| crystal | symmetry | case | method | result | measured |
|---|---|---|---|---|---|
| H3AlS3 | No. 19 | - | HSE06@PBE | computed widest gap near the Fermi level 3.800 eV; computed gap between filled and empty levels 3.800 eV | - |
| cubic SrF2 | Fm-3m | - | DFT (PBEsol) | lattice constant a 5.757 Å; density 4.372 g/cm³; mean distance to the nearest neighbour 2.493 Å; shortest distance between two atoms 2.493 Å | a = 5.8 Å (300 K), density = 4.24 g/cm³ (293 K) |
| TiZrGeSi3 | No. 5 | - | DFT-LDA | formation energy -0.60 eV per atom | - |
| ordered LuSe0.75S0.25 | No. 221 | - | DFT (PBE) | formation energy -1.58 eV per atom | - |
| CuAgCo2 | No. 1 | - | DFT (PBEsol) | volume 12.3 Å³ per atom | - |
| AlGa2As2Sb | No. 156 | neutral native antimony interstitial, 24-site supercell, all Δμ = 0 relative to the elemental phases | PET-MAD-S 1.6 (machine-learned potential) | formation energy 4.02 eV | - |
| orthorhombic rhodium germanide | - | (100) facet, 5.7-Å-thick slab | DFT (PBEsol) | mean distance to the nearest neighbour 2.426 Å; distance between the film's outermost nuclei 4.839 Å; shortest distance between two atoms 2.417 Å | - |
| HfGeO4 | Cmmm | (100) surface, 12.9 Å film | HSE06@PBE | ionization energy 9.12 eV | - |